Simulation summary

At the r2SCAN+SOC level, the (100) surface of Pt5Cu4 [I4/mmm] (16.1 Å film) shows a work function of 4.9 eV.

According to DFT-PBEsol, the (100) facet of BaRu2BP [No. 107] (6.0 Å film) has a work function of 3.8 eV.

At the HSEsol level, the (100) surface of Ca2CuO2Cl2 [I4/mmm] (3.8 Å film) (remark: doubtful) shows a work function of 5.4 eV.

At the DFT-HSE06 level, the (001) facet of CaAuAl2 [No. 63] (10.5 Å film) shows a work function of 4.2 eV.

According to DFT-HSE06, the (100) surface of BaAg2GaSn [P4/nmm] (7.1 Å film) has a work function of 3.5 eV.

At the DFT-PBEsol level, the (110) surface of V3SiC [Cmcm] (8.6 Å film) shows a work function of 3.7 eV.

According to DFT-r2SCAN, the (110) facet of Ba4CuZn [No. 123] (11.3 Å film) has a work function of 2.4 eV.

At the DFT-PBEsol level, the (001) facet of NbAu2 [No. 63] (4.8 Å film) shows a work function of 4.8 eV.

According to r2SCAN+SOC, the (010) surface of Pu [Fddd] (4.1 Å film) has a work function of 3.2 eV.

At the HSE12s level, the (11-20) facet of Nb4CuGaC2 [No. 187] (4.7 Å film) shows a work function of 3.8 eV.

According to BEEF-vdW, the (100) facet of Ti2Co2Pd [No. 127] (13.5 Å film) has a work function of 4.1 eV.

At the r2SCAN+D3(BJ) level, a freestanding sheet of TaSnS4 [No. 11] (1 layer) shows a work function of 5.7 eV.

According to MS-PBEl, the (100) facet of TiCu2 [No. 63] (15.7 Å film) has a work function of 4.7 eV.

According to HSE03, a (100) thin film of Pd8CuIn2 (about 13 Å thick (on the ordered crystal's own axes), with Ag for the outermost In) has a work function of 4.5 eV.

According to WC, the (0001) facet of MgCoO3 [No. 148] (9.0 Å film) has a work function of 6.8 eV.

At the DFT-r2SCAN level, the (110) facet of Hf4RuZn3 [No. 123] (6.9 Å film) shows a work function of 4.4 eV.